Computed values

CsLiCeO3 (Cmcm)
functional: r2SCAN
a-axis electron effective mass: 15 m_0
effective electron mass in the c direction: 26 m_0

YZnF5 (C2/c)
functional: GW (G₀W₀@r2SCAN)
calculated min. direct gap: 9.77 eV
quasi-particle pole strength at the valence band top: 0.81
CBM quasiparticle weight Z: 0.88
calculated E_g^SOC: 9.76 eV
calculated direct gap E_g,dir with spin-orbit coupling included: 9.76 eV